Calculated properties

HISS gives Ti2Sn3S10 [P-3m1, No. 164] a computed E_g^dir of 1.894 eV.
DD-RSH-CAM predicts that 4H-tin disulfide (at 6 GPa) has a computed E_g^dir of 2.305 eV. As measured, SnS2 (CdI2 type (C6), P-3m1) at ambient pressure has a smallest direct gap of 2.88 eV (direct transition, optical absorption).
PBEsol gives NaH3N3C3O3Cl [R3m, No. 160] (-2.25% biaxial strain in the (0001) plane, other dimensions held) a computed E_g^dir of 4.872 eV.
HISS predicts that YGaO3 [R-3c, No. 167] has a computed E_g^dir of 7.272 eV.